CsCl-type IrAl: calculated and measured properties

Density
- calculated, LDA: 13.78 g/cm³
- calculated, r2SCAN+rVV10: 13.67 g/cm³
- calculated, PBE: 13.27 g/cm³
- calculated, r2SCAN: 13.58 g/cm³
- calculated, PBEsol: 13.61 g/cm³
- lab: 13.709 g/cm³ (X-ray)